## MeOH adsorbed on β-Si3N4(0001) with 6.0 OH and 6.0 NH per nm², coverage 0.67 per nm², intact
r2SCAN+rVV10 results
remark: not checked against measurements; the surface is metastable, as it has a lower form
adsorption energy (negative if bound): -0.71 eV

## RuCp2 adsorbed on hydroxylated wurtzite ZnO(10-10), with 3.0 terminal OH, 3.0 bridging OH and 3.0 H2O per nm², undissociated, 0.75 molecules/nm²
ωB97M-V//r2SCAN+rVV10 results
remark: not checked against measurements
adsorption energy (negative if bound): -0.75 eV

## surface-bound C2H6 on aluminum-terminated Al3Ta(110)
optB88-vdW//rev-vdW-DF2 results
remark: the same calculation in rev-vdW-DF2 missed its lab check
adsorption energy E_ads (negative = bound): -0.26 eV
ΔE_form (ref. CH4(g) and H2(g)): 0.45 eV

## Ta(NtBu)(NEt2)3 adsorbed on bare α-Al2O3(0001), undissociated, 0.73 molecules/nm²
r2SCAN+rVV10 results
remark: not checked against measurements; partly dissociated, with a bond stretched by over 18%
adsorption energy (negative if bound): -3.99 eV

## SiCl4 adsorbed on GaN(0001), with NH2 on three in four of the top Ga atoms and NH3 on the rest, coverage 0.95 per nm², intact
HSE06-D3//r2SCAN+rVV10 results
remark: not checked against measurements; the slab has an unscreened polarization field; at best metastable, as a reacted form is lower in r2SCAN+rVV10
adsorption energy (negative if bound): -0.47 eV

## SiH3(NMe2) adsorbed on fluorinated rutile TiO2(110), with 5.2 terminal F and 5.2 bridging F per nm², coverage 0.87 per nm², intact
RPBE-D3//r2SCAN+rVV10 results
remark: not checked against measurements; the gap nearly closes, so it's sensitive to the cell and method; depends on the slab's thickness; the surface is metastable, as it has a lower form; at best metastable, as a reacted form is lower in r2SCAN+rVV10
adsorption energy (negative if bound): -0.75 eV

## BMe3 adsorbed on α-cristobalite SiO2(101) with 2.4 OSiMe3 and 2.4 OH per nm², coverage 0.61 per nm², intact
rev-vdW-DF2//r2SCAN+rVV10 results
remark: not checked against measurements; one of several forms of this termination
adsorption energy (negative if bound): -0.39 eV

## SiI4 adsorbed on the hydroxylated monoclinic HfO2 (-111) surface (2.3 terminal OH/nm² and 2.3 bridging OH/nm²), undissociated, 0.76 molecules/nm²
rev-vdW-DF2//r2SCAN+rVV10 results
remark: not checked against measurements; partly dissociated, with a bond stretched by over 18%; at best metastable, as a reacted form is lower in r2SCAN+rVV10
adsorption energy (negative if bound): -1.03 eV

## SiH2Cl2 adsorbate on a bare silicon (100) substrate, p(2×2) buckled-dimer surface, undissociated, 0.85 molecules/nm²
RPA@PBEsol//r2SCAN+rVV10 results
remark: not checked against measurements; at best metastable, as a reacted form is lower in r2SCAN+rVV10
adsorption energy (negative if bound): -0.32 eV

## MoO2Cl2 adsorbed on H-terminated Ge(100)-(2×1) with one H per dimer atom, undissociated, 0.78 molecules/nm²
RPBE-D3//r2SCAN+rVV10 results
remark: not checked against measurements; at best metastable, as a reacted form is lower in r2SCAN+rVV10
adsorption energy (negative if bound): -0.50 eV

## SiH2(NMe2)2 adsorbed on Ru(0001), with a quarter layer of O in hcp hollows (2×2), undissociated, 0.99 molecules/nm²
vdW-DF2 results
remark: not checked against measurements; at best metastable, as a reacted form is lower in r2SCAN+rVV10; a bond of the surface opens
adsorption energy (negative if bound): -1.22 eV

## ZnCl2-adsorbed hydroxylated bixbyite In2O3 (111) surface, 3.4 bridging OH groups/nm², undissociated, 0.56 molecules/nm²
ωB97M-V//r2SCAN+rVV10 results
remark: not checked against measurements; a bond of the surface opens
adsorption energy (negative if bound): -2.42 eV

## SiFI3 adsorbed on Co/Si-terminated CoSi(100)
RPBE//rev-vdW-DF2 results
remark: the same calculation in rev-vdW-DF2 missed its lab check
adsorption energy E_ads (negative = bound): -1.23 eV
reaction energy of formation from gaseous HF, SiH4, HI and H2: -4.04 eV

## TiCpCl3 adsorbed on Si-terminated TiSi(210) (axes b < c < a)
optB88-vdW//rev-vdW-DF2 results
remark: the same calculation in rev-vdW-DF2 missed its lab check
adsorption energy E_ads (negative = bound): -2.16 eV
formation energy ΔE_f with respect to solid titanium and gaseous CH4, HCl and H2: -1.26 eV

## NMe3 adsorbed on a free monolayer of MoS2, coverage 0.72 per nm², intact
r2SCAN+rVV10 results
remark: not checked against measurements
adsorption energy (negative if bound): -0.48 eV

## CH2CCHCCH/CoAl(110) with mixed Al/Co termination
optB88-vdW//rev-vdW-DF2 results
remark: the same calculation in rev-vdW-DF2 missed its lab check
adsorption energy E_ads (negative = bound): -4.16 eV
ΔE_form (ref. CH4(g) and H2(g)): 5.07 eV